When solid Sn(C8H4F13S)4 (C8H4F13S has SMILES FC(F)(F)C(F)(F)C(F)(F)C(F)(F)C(F)(F)C(F)(F)CC[S-]) (molecular solid, space group: C2/c, formula units per primitive cell: 2) is calculated with rev-vdW-DF2, the density is 2.199 g/cm^3 and the unique-axis lattice constant is 5.258 Å.
When an isolated copper adatom on the (0001) surface of titanium subjected to 1.5% tensile biaxial strain is calculated with RPBE (remark: not checked against measurements), the activation energy for adatom hopping along the easiest direction is 0.031 eV.
We ran r²SCAN on an N vacancy near the interface of a Si3N4 layer on the polar faces of Al0.25Ga0.75N (a-Si3N4/Al0.25Ga0.75N(000-1) N-face, interface 2, 3.7 Å into the a-Si3N4, site bonded to 3 Si) (remark: one site in one model; includes a wider rearrangement of the stack; the carrier is trapped on other atoms nearby; not converged with the cell's size; the same calculation in HSE06 missed its lab check) and found that its Et − Ev (0/-1), Al0.25Ga0.75N is 1.48 eV.
When tetrakis(ethylmethylamido)hafnium adsorbed on a full inhibitor layer of bis(dimethylamino)dimethylsilane (bound by SiMe2(NMe2)2 + H* → SiC4H12N* + C2H7N; 2.1 per nm²), less one molecule per cell, on amorphous SiO2 with 4.1 OH/nm² (1.45 nm² surface unit cell) is calculated with optB88-vdW//r²SCAN+rVV10 (remark: not checked against measurements; one patch of a glass that a learned potential made; the reference layer relaxed to a lower form; the slab has a lower form), the E_ads of the molecule (negative = bound) is -1.29 eV.